Calculations on a niobium atom occupying a tantalum lattice site (Nb$_\text{Ta}$) in TaMoS$_{2}$Se$_{2}$ [P$\bar{6}$m2] (1 in 4) with optB88-vdW (remark: doubtful) yield a density of states N(E) averaged over approximately E$_{F}$ ± 0.4 eV of 0.402 states/eV per atom.
Calculations on HfGeO$_{4}$ [Cmmm] with BLYP yield a m$_{e}$* of 0.34 m0.
Calculations on a nanosheet of CrMn$_{2}$O$_{6}$ with PBEsol yield a work function of 7.32 eV.
Calculations on Ti$_{4}$CN$_{3}$(110) [P4/mmm] (4.2 Å film) with PET-OMat-S (machine-learned potential) yield a surface energy per unit area of 1.35 J/m².
Calculations on In4PAsSb2 [P3m1] (under -0.75% of biaxial strain in the (0001) plane (on the ordered crystal's own axes)) with HSE03 yield a theoretical E$_{LUMO}$ − E$_{HOMO}$ of 0.000 eV.
Calculations on ordered In$_{0.75}$Al$_{0.25}$N(11$\bar{2}$0) [P3m1] (6.9 Å film) with CHGNet 0.3.0 (machine-learned potential) yield a surface energy per unit area of 0.71 J/m².
With SevenNet-0 (machine-learned potential), we obtain for the (10-10) surface of MoP [P63/mmc] (11.1 Å film) a surface energy per unit area of 1.15 J/m².
With PBEsol, we obtain for Pd$_{2}$Au$_{3}$(100) [C2/m] (8.1 Å film) a work function of 5.14 eV.
With r2SCAN, we obtain for the (100) face of lautite (CuAsS) (11.3 Å film) a mean nearest-neighbour distance of 2.247 angstrom, a slab thickness between the outermost nuclei of 9.588 angstrom and a separation of the closest pair of atoms of 2.216 angstrom.
With PBEsol, we obtain for ordered Hf$_{0.5}$Ti$_{0.5}$Si$_{2}$(001) [P2/c] (12.1 Å film) a work function of 4.73 eV.
Calculations on Mg3HgGe2Se8 [C2] with PBE yield a mass per unit volume of 4.571 g cm⁻³, a mean nearest-neighbour distance of 2.473 angstrom, a lattice parameter a of 8.155 angstrom, a cell parameter along the b axis of 11.47 angstrom, a unit-cell edge length c of 8.159 angstrom and an angle β between the conventional lattice vectors a and c of 90.03 deg.
With PBEsol, we obtain for Sn$_{2}$GeSeTe$_{2}$(11$\bar{2}$0) [P3m1] (8.7 Å film) an IP of 4.77 eV.
Calculations on ordered InP$_{0.8}$As$_{0.2}$ [R3m] with PBE yield a cell volume per atom of 27.1 Å³/atom.
Calculations on β-TaNO(001) (5.1 Å film) with SCAN yield an IP of 7.13 eV.
Calculations on C substituting for N (site 2 of 2) in NaAgN2O4 [Cm] (25% C) with PBE yield a net spin magnetisation per cell of 1 μB and a maximum site-projected spin moment of 0.256 μB.
With AM05, we obtain for a neutral phosphorus-on-aluminum antisite defect (P$_\text{Al}$) (next to 4 As) in BAl$_{3}$P$_{2}$As$_{2}$ [P3m1] (32-atom cell, from the pure elements) (remark: doubtful: it includes the strain energy of another functional's geometry) a defect formation enthalpy ΔH$_{f}$ of 2.13 eV.
Calculations on GeTe(001) [Pnma] (6.4 Å film) with PBEsol (remark: doubtful: it includes the strain energy of another functional's geometry) yield a surface energy per unit area of 0.41 J/m².
With MACE-MPA-0 (machine-learned potential), we obtain for the (010) surface of Ga3AlN4 [Cm] (7.9 Å film) a surface energy per unit area of 1.70 J/m².
Calculations on InGaNAs(11$\bar{2}$0) [P3m1] (3.6 Å film) with PBEsol yield an E$_{vac}$ − E$_{CBM}$ of 3.80 eV.
With HSE06@PBE, we obtain for ordered Mg$_{0.5}$Cd$_{0.5}$Te(110) [I$\bar{4}$2d] (6.9 Å film) an E$_{vac}$ − E$_{CBM}$ of 3.31 eV.
With HSE06, we obtain for the (111) surface of diamond cubic Si [Fd-3m] (15.8 Å film, hydrogen-capped) an E$_{vac}$ − E$_{CBM}$ of 3.55 eV.
With PBEsol, we obtain for LaTe$_{2}$(100) [Pma2] (6.8 Å film) a surface energy per unit area of 0.80 J/m².
With LDA, we obtain for the (010) surface of TaMo [Cmmm] (13.8 Å film) a theoretical band gap of 0.00 eV.
With PET-OMAD-S (machine-learned potential), we obtain for ordered WGe$_{0.5}$Si$_{1.5}$(010) [Cmmm] (7.9 Å film) a surface energy per unit area of 2.19 J/m².